DFT results

hexagonal LuNb3O6 [P63/mcm], interstitial He (He_i)
functional: DFT-r2SCAN
remark: in a cell of 20 atoms
binding energy E_b of one inserted He atom: -0.52 eV
volume occupied by a single inserted He atom: 2.3 Å³

triclinic Al4SnO8 [P-1]
functional: DFT-r2SCAN
bulk modulus B: 160 GPa

Tl2In32Se15S31 [Pm]
functional: DFT-HSE06
calculated band gap: 1.1 eV

Cs6RbSiAs7S15 [P1]
functional: r²SCAN+rVV10
density: 3.40 g/cc
energy relative to competing phases: 49 meV atom⁻¹
E_coh: 3.39 eV/atom

tetragonal ReGaSi [P4/nmm], (110) surface
functional: DFT-r2SCAN
surface energy γ: 2.1 J m-2

tetragonal TiAl3 [I4/mmm]
functional: DFT-r2SCAN
magnetic moment per atom: 0.0 μB/atom

tetragonal Cs3AuI2 [P4/mmm]
functional: DFT-HSE06
calculated minimum direct band gap: 3.44 eV

monoclinic V6O13 [C2/m], (001) surface
functional: DFT-r2SCAN
surface energy γ: 0.4 J m-2

monoclinic Na2NbSbO6 [P21/c]
functional: an optimally tuned hybrid (PBE-based, with a spin-orbit correction)
calculated difference between the minimum direct gap and the fundamental gap with the optimally tuned hybrid functional: 0.02 eV

BaLu2S4 [Pnma]
functional: DFT-r2SCAN
density: 5.93 g/cc
energy relative to competing phases: -76 meV atom⁻¹
E_coh: 5.65 eV/atom
experiment: density 5.99 g/cm³ (CaFe2O4 type, X-ray density)

tetragonal Ba4Sm2Cu5TaO14 [P4/mbm], (100) surface
functional: DFT-r2SCAN
remark: 4f levels left out
ionization potential: 4.9 eV

orthorhombic PdSn2 [Cmce], (110) surface
functional: the study of adsorption in HSE06 (starting from r²SCAN's structures)
HSE06 adsorption energy of H: 0.29 eV
energy of adsorption of CO from the Heyd–Scuseria–Ernzerhof (HSE06) functional: -0.70 eV
HSE06 adsorption energy of H relative to that of CO: 0.99 eV